DFT results

cadmium zinc selenide (CdZn3Se4) in P-43m | r2SCAN+rVV10 | V/N 23.8 A^3/atom
CsNbTeO6 in Imma | PBEsol | ΔH_f -1.96 eV atom⁻¹
magnesium tungsten nitride (Mg3WN4) in I-42m | r2SCAN+rVV10 | theoretical energy band gap 3.42 eV
Hf2GeSeS4 in R-3m | r2SCAN | V/N 23.6 A^3/atom